compound  symmetry  system  theory  P-wave modulus M as provided to AMSET [GPa]
PbSn11N16  No. 115  temperature: 300, bands: hse06, carriers: electrons, doping: 19  strained cells' stresses (r²SCAN)  317
tetragonal KN3  -  temperature: 300, bands: hse06, carriers: holes, doping: 19  strained cells' stresses (r²SCAN)  43
rhombohedral CuScO2  -  temperature: 300, bands: hse06, carriers: holes, doping: 19  strained cells' stresses (r²SCAN)  216
orthorhombic SiP2  No. 62  temperature: 300, bands: hse06, carriers: holes, doping: 19  strained cells' stresses (r²SCAN)  49
beta-Si3N4  No. 176  temperature: 300, bands: hse06, carriers: electrons, doping: 19  strained cells' stresses (r²SCAN)  430
MgBeGeSe4  No. 82  temperature: 300, carriers: holes, doping: 19  strained cells' stresses (r²SCAN+rVV10)  71
Ga2Al4O9  No. 165  temperature: 300, bands: hse06, carriers: holes, doping: 19  strained cells' stresses (r²SCAN)  437
sulvanite Cu3NbSe4  -  -  strained cells' stresses (r²SCAN)  72
ZnBe4S5  I-4  temperature: 300, bands: hse06, carriers: holes, doping: 19  strained cells' stresses (r²SCAN)  174
BiAlBr6  No. 146  temperature: 300, bands: hse06, carriers: holes, doping: 19  strained cells' stresses (r²SCAN+rVV10)  26
BaMg2Bi2  No. 164  temperature: 300, bands: hse06, carriers: electrons, doping: 19  strained cells' stresses (r²SCAN)  68
KTaWN4  No. 82  temperature: 300, bands: hse06, carriers: holes, doping: 19  strained cells' stresses (r²SCAN)  51
Y2CBr2  No. 164  -  strained cells' stresses (r²SCAN+rVV10)  73
corundum-type Mg4Ta2O9  -  temperature: 300, bands: hse06, carriers: holes, doping: 19  strained cells' stresses (r²SCAN)  283